Computed values

PET-OMat-S (machine-learned potential) gives PuAg2Cl6 [C2/m] a V/N of 30.0 Å³/atom.